Simulation summary

When orthorhombic CuNCO [Cmcm, #63] is calculated with DD-r2SCANH+SOC, the theoretical Eg^dir is 3.956 eV.

When tetragonal LiCd2AlTe4 [I-42m, #121] is calculated with PBE0, the theoretical Eg^dir is 2.997 eV.

When B5AlN4P2 [R3] (+1% biaxial strain in the (0001) plane, other dimensions held) is calculated with DFT-HSE06, the theoretical Eg^dir is 3.518 eV, the directionally averaged hole effective mass (harmonic mean) is 0.808 m0, the strain-induced change in total energy is 3.750 meV per atom and the average in-plane stress (σxx + σyy)/2 (tensile > 0) is 6.911 GPa.

When rhombohedral PbHg2ZnTe4 [R3m, #160] is calculated with Hartree-Fock, the theoretical Eg^dir is 6.276 eV.